DFT results

Crystal & Symmetry & Functional & Remark & Mixing enthalpy with respect to P63mc CdSe and P63mc ZnSe [meV atom⁻¹] \\
\hline
Zn5CdSe6 & P31m & HSE06 & doubtful: it includes the strain energy of another functional's geometry & 5.165 \\